DFT results

[MACE-MPA-0 (machine-learned potential)] PtCu5 (P2/m): formation energy = -0.07 eV/atom
[PBE+U] NaO₁₇V₁₁ (Cm, #8): formation energy = -2.43 eV/atom
[GGA-PBE] CrDy₂Ge₂ (C2/m, #12): formation energy = -0.59 eV/atom
[GGA-PBE] Ba₃Mo₂O₇ (I4/mmm, #139) (remark: doubtful: it includes the strain energy of another functional's geometry): formation energy = -2.39 eV/atom
[SevenNet-0 (machine-learned potential)] GaN₂Sc (P4/mmm, #123): formation energy = -1.03 eV/atom
[GGA-PBE] C₆Cr₃Ho₂ (Cmmm, #65): formation energy = 0.23 eV/atom
[r²SCAN] CaSr (P4/mmm, #123): formation energy = 0.01 eV/atom
[PBE+U] FeGe₄O₁₂Y₂ (P1̄, #2): formation energy = -2.60 eV/atom
[LAK] Ga₂InN₅Sc₂ (R3̄m, #166) (remark: doubtful: it includes the strain energy of another functional's geometry): formation energy = -0.87 eV/atom
[GGA-PBEsol] TiNbC2 (P4/mmm): formation energy = -0.81 eV/atom
[DFT-LDA] C₂NbTaV (R3m, #160) (remark: doubtful: it includes the strain energy of another functional's geometry): formation energy = -0.57 eV/atom
[DFT-LDA] TaWS3Te (P3m1) (remark: doubtful: it includes the strain energy of another functional's geometry): formation energy = -0.85 eV/atom